DFT results

formula; space group; system; theory; remark; result
VW8Mo4; R-3m; (10-11) surface, 11.4 Å film; GGA-PBEsol; -; density of states N(E) averaged over approximately EF ± 0.2 eV 0.728 states/eV per atom
Ag1 Al1 Co2(11-20) surface; P3m1; 5.4 Å thick; r²SCAN+rVV10; doubtful: it includes the strain energy of another functional's geometry; surface energy per unit area 1.70 J m⁻²
Cd4 Pd1 Pt1 Y3; Cm; -; GGA-PBEsol; -; formation energy -0.60 eV per atom
La1 Ni1 Rh1 Si2(100) surface; P4/nmm; 6.1 Å thick; r²SCAN; -; "mean nearest-neighbour (NN) spacing 2.494 Å; extent of the slab's atomic coordinates along the surface normal 4.279 Å; min. internuclear distance 2.290 Å"
Hf3TiSe4Te4; P3m1; As substituting for Se (site 3 of 4), 1 in 12; rVV10; -; density of states N(E) averaged over approximately EF ± 0.4 eV 0.352 states/eV per atom
L12 titanium trialuminide; -; magnesium substitutional on titanium (MgTi), 1 out of 8; GGA-PBEsol; -; density of states N(E) averaged over approximately EF ± 0.4 eV 0.538 states/eV per atom
Sr2Al3Sn; R-3m; Na substituting for Sr, 1 in 8; SG4; -; energy of substitution 1.09 eV
F6 H1 Hg1 Li2; C2/m; neutral lithium self-interstitial (Liᵢ), supercell of 30 atoms; HSE06; -; density of states N(E) averaged over approximately EF ± 0.4 eV 0.185 states/eV per atom